Simulation summary

Calculations on Si: silicon with 1 Pt and 1 H added, structure 165c1f with PBEsol yield an E − E_initial of 0.16 eV.